Simulation summary

rhombohedral Sn2InSb (space group R3m) / r²SCAN+rVV10 / ΔHf -0.08 eV/atom
cubic Co2P (space group Fm-3m) / r2SCAN / ΔHf -0.46 eV/atom [observed: Co2P (Pnma): formation enthalpy -188 kJ/mol (298 K)]
cubic Bi4AlIn3 (space group P-43m) / r²SCAN+rVV10 / ΔHf -0.02 eV/atom
monoclinic KFe2Ge4O12H (space group C2/m) / r²SCAN+U / ΔHf -1.82 eV/atom
monoclinic WIrO5 (space group P21/c) / r²SCAN+rVV10 / ΔHf -1.65 eV/atom
rhombohedral TiAlS3 (space group R3m) / r²SCAN+rVV10 / ΔHf -1.44 eV/atom
monoclinic In2NiGeO6 (space group Pc) / r²SCAN+U / ΔHf -1.76 eV/atom
hexagonal MoTe (space group P63/m) / r²SCAN+rVV10 / ΔHf -0.24 eV/atom